DFT results

W5RhIr4 (P4/mmm) / r2SCAN / mean interband ε2 from 800 to 2500 nm 22
BaAl$_2$Ge$_2$ (I4/mmm, No. 139) / r2SCAN / mean interband ε2 from 800 to 2500 nm 9.4
WMoC (P2$_1$/c, No. 14) / r2SCAN / mean interband ε2 from 800 to 2500 nm 53
Hf$_2$ZnGa (Amm2, No. 38) / r2SCAN / mean interband ε2 from 800 to 2500 nm 20
Pd$_2$Au$_3$In$_2$ (C2/m, No. 12) / r2SCAN / mean interband ε2 from 800 to 2500 nm 24
Ti$_7$As$_2$S$_2$ (Imm2, No. 44) / r2SCAN / mean interband ε2 from 800 to 2500 nm 45
Y$_2$Co$_3$Al$_{14}$ (P6$_3$/mmc, No. 194) / r2SCAN / mean interband ε2 from 800 to 2500 nm 47
Y$_3$Rh$_2$Ge$_4$ (C2/m, No. 12) / r2SCAN / mean interband ε2 from 800 to 2500 nm 31
MgHf2Zr2 (C2/c) / r2SCAN / mean interband ε2 from 800 to 2500 nm 47
Pd$_4$PtAu$_3$ (I4/mmm, No. 139) / r2SCAN / mean interband ε2 from 800 to 2500 nm 42
La2RhIn3 (Pmm2) / r2SCAN / mean interband ε2 from 800 to 2500 nm 32
Sr$_2$AgGe$_3$ (Fmmm, No. 69) / r2SCAN / mean interband ε2 from 800 to 2500 nm 15
Ti$_2$Zn$_5$Ge (Pbam, No. 55) / r2SCAN / mean interband ε2 from 800 to 2500 nm 27
NaAu$_2$Sb$_2$ (C2/m, No. 12) / r2SCAN+rVV10 / mean interband ε2 from 800 to 2500 nm 17
In$_3$SnTe$_4$ (I4/mmm, No. 139) / r2SCAN+rVV10 / mean interband ε2 from 800 to 2500 nm 20
TiCu$_4$Al (Cmmm, No. 65) / r2SCAN / mean interband ε2 from 800 to 2500 nm 24